Simulation summary

PBEsol on HSE06 geometries gives a C dangling bond (backed by three Si) (charge -1; 0.8 Å into the 4H-SiC from the interface at the C face (000-1) of 4H-SiC; nearest its centre are C at 0.0 Å, Si at 1.8 Å and Si at 1.8 Å) in a stack of SiO₂ on the polar planes of SiC (4H polytype, model 2) (remark: atoms' shifts narrowly missed their lab check; one small model of the interface) an initial-state C 1s binding-energy shift caused by the defect (one atom 0.0 Å from the defect's centre) of -1.63 eV, an initial-state Si 2p binding-energy shift caused by the defect (mean over 3 atoms 1.8 Å from the defect's centre) of -0.83 eV, an initial-state C 1s binding-energy shift caused by the defect (mean over 3 atoms 3.0 Å from the defect's centre) of -0.60 eV, an initial-state Si 2p binding-energy shift caused by the defect (one atom 3.0 Å from the defect's centre) of -0.46 eV, an initial-state C 1s binding-energy shift caused by the defect (mean over 6 atoms 3.1 Å from the defect's centre) of -0.53 eV and an initial-state O 1s binding-energy shift caused by the defect (mean over 2 atoms 3.2 Å from the defect's centre) of -0.67 eV.